Calculated properties

Mg3Zr2Cu4 (space group P-3m1, No. 164)
functional: DFT-r2SCAN
B0: 94 GPa

MgCoCrS4 (space group Imma)
functional: DFT-r2SCAN
B0: 95 GPa

Y6Bi2SbSe3 (space group C2/m, No. 12)
functional: r²SCAN+rVV10
B0: 72 GPa

L21 GdAu2In
functional: DFT-r2SCAN
B0: 97 GPa